crystal	space group	case	method	remark	result	lab value
wz-Al₀.₇₅Sc₀.₂₅N with a cation-site Ga concentration of 16.7%	-	(0001) growth plane, +2% biaxial strain, disorder represented by a single quasi-random Al₂₈Sc₁₂Ga₈N₄₈ supercell	PBEsol	not checked against measurements	a lattice parameter 3.297 Å; c-axis lattice constant 4.937 Å	-
cation-codoped polar orthorhombic ZrO₂ containing Lu (12.5% of cation sites) and Nb (12.5% of cation sites)	-	fully relaxed, single Zr₂₄Lu₄Nb₄O₆₄ SQS	r2SCAN+rVV10	not checked against measurements	a lattice parameter 5.271 Å; unit-cell edge b 5.058 Å; c-axis lattice constant 5.086 Å	-
rock salt AlN with Zn on 6.25% of the cation sites and Mo on 2.08% of the cation sites	-	stress-free, one quasi-random Al44Zn3MoN48 cell	r²SCAN	not checked against measurements	a lattice parameter 4.067 Å	-
polar orthorhombic (Pca21) HfO2 with Pb on 3.12% of the cation sites and compensating vacancies on 1.56% of the O sites	-	stress-free, one quasi-random Hf31PbO63 cell	LDA	not checked against measurements	a lattice parameter 5.197 Å; unit-cell edge b 4.973 Å; c-axis lattice constant 5.015 Å	-
polar Pca2₁ ZrO₂ with cation-site Y and anion-site F fractions of 12.5% and 6.25% respectively	-	fully relaxed, single Zr₂₈Y₄O₆₀F₄ SQS	r²SCAN	not checked against measurements	a lattice parameter 5.311 Å; unit-cell edge b 5.112 Å; c-axis lattice constant 5.151 Å	-
Ta	Im3̄m, no. 229	with an isotropic external pressure maintained at 8 GPa	RPBE	-	unit-cell parameter a 3.294 Å	Ta (bcc, Im-3m) at ambient pressure: a = 3.32 Å
polar Pca2₁ HfO₂ with cation-site La and anion-site F fractions of 12.5% and 6.25% respectively	-	fully relaxed, single Hf₂₈La₄O₆₀F₄ SQS	PBEsol	not checked against measurements	a lattice parameter 5.296 Å; unit-cell edge b 5.095 Å; c-axis lattice constant 5.151 Å	-
CsCl-type RuSi	Pm-3m	-	PBEsol	-	unit-cell parameter a 2.9101 Å	a = 2.909 Å (CsCl type)
polar orthorhombic (Pca21) ZrO2 with La on 6.25% of the cation sites and compensating vacancies on 1.56% of the O sites	-	stress-free, one quasi-random Zr30La2O63 cell	r²SCAN	not checked against measurements	a lattice parameter 5.317 Å; unit-cell edge b 5.099 Å; c-axis lattice constant 5.143 Å	-
wurtzite-type AlN with gallium substituted on 4.17% and yttrium on 4.17% of the cation sites	-	fully relaxed, single Al₄₄Ga₂Y₂N₄₈ SQS	r2SCAN+rVV10	not checked against measurements	a lattice parameter 3.137 Å; c-axis lattice constant 5.011 Å	-
rock salt AlN with Zn on 25% of the cation sites and Zr on 25% of the cation sites	-	stress-free, one quasi-random Al24Zn12Zr12N48 cell	PBEsol	not checked against measurements	a lattice parameter 4.289 Å	-
TiO₂ in the rutile structure	-	(101) film strained 50% of the way to the lattice of SnO2, space group P1, the ideal rutile cell's axes	r2SCAN+rVV10	not checked against measurements; its symmetry isn't settled	unit cell parameter a 4.659 Å; cell parameter along the b axis 4.665 Å; c lattice parameter 2.940 Å; formula-unit volume 31.94 Å3; maximum deviation of the cell angles from 90° 1.8 °	-